Ga3In28AsO48 in P-1 by r2SCAN => magnetic moment 0.00 μB per atom
cubic CdCsBr3 by r2SCAN+rVV10 => magnetic moment 0.00 μB per atom
ordered Ba0.75Sr0.25O in Pm-3m by r2SCAN0 => magnetic moment 0.00 μB per atom
KSrNb2O6 in P4/mmm by r2SCAN => magnetic moment 0.00 μB per atom
Bi7FeAl8B16O48 in C2 by r2SCAN (remark: the magnetic order is undecided) => magnetic moment 0.06 μB per atom
Ni in Fm-3m by r2SCAN+rVV10 => magnetic moment 0.74 μB per atom; vs experimental value: saturation moment per atom 0.606 μB (at absolute zero)
intermetallic MnFeCo2 in P4/mmm by r2SCAN => magnetic moment 2.31 μB per atom
intermetallic Cu7Be in Fm-3m by r2SCAN => magnetic moment 0.00 μB per atom
NiCaBN in P4/nmm by PBEsol => magnetic moment 0.00 μB per atom
VSiO3 in C2/c by r2SCAN+U => magnetic moment 0.00 μB per atom
AgMoO6As in Pnma by r2SCAN => magnetic moment 0.00 μB per atom
indium tin selenide In4SnSe8 in P-4 by r2SCAN+rVV10 => magnetic moment 0.00 μB per atom